Simulation summary

| Compound | System | Theory | d_min(W-Ir) [Å] | QTAIM (Bader) atomic charge of the W solute [e] | Extra boundary-normal displacement of the grains compared with the clean boundary (positive = expansion) [Å] |
|---|---|---|---|---|---|
| W at the Σ11 (113)[1-10] symmetric tilt grain boundary in fcc Ir | substituting for Ir, 2.72 solute atoms per nm² | r2SCAN | 2.64 | 1.37 | 0.01 |